Computed values

Within DFT (r2SCAN), Zn4P5I (I-4) is found to have an Eg^dir (r2SCAN starting bands) of 2.24 eV.

AgSbSe2 (Fd-3m) was studied in DFT (r2SCAN), where its Eg^dir (r2SCAN starting bands) equals 1.08 eV.

InGa2P4H3 (Cmc21) was studied in DFT (r2SCAN), where its Eg^dir (r2SCAN starting bands) equals 1.70 eV.

Within DFT (r2SCAN), Na2TlTaSe4 (I-42m) is found to have an Eg^dir (r2SCAN starting bands) of 2.03 eV.

PdBrCl (P21/c) was studied in DFT (r2SCAN), where its Eg^dir (r2SCAN starting bands) equals 1.24 eV.

NaZnSb (Pnma) was studied in DFT (r2SCAN), where its Eg^dir (r2SCAN starting bands) equals 0.62 eV.

TlH3S2 (Pmma) was studied in DFT (r2SCAN), where its Eg^dir (r2SCAN starting bands) equals 2.30 eV.

Sr2BiAlO6 (R-3) was studied in DFT (r2SCAN), where its Eg^dir (r2SCAN starting bands) equals 1.44 eV.